Computed values

## YLuB8 [Pmc2_1]
DFT (PBEsol) results
N(E) within ~0.4 eV of E_F: 0.108 states/eV per atom